Formula  Case  Method  Remark  ¹⁷O C_Q [MHz]
non-crystalline InGaZnO4  O atom (bonded to 1 In and 3 Zn; 2.53 Å from the defect) at interstitial H (charge +1; as a hydroxyl; nearest metals Zn at 2.4 Å, Zn at 2.5 Å, Zn at 2.5 Å, In at 2.7 Å and Ga at 2.9 Å)  HSE06 on r²SCAN geometries  such values missed their lab check; a learned potential made the glass  3.02